- C7H5N4Tl [C2/c]: HSE06 hybrid DFT calculated band gap 4.30 eV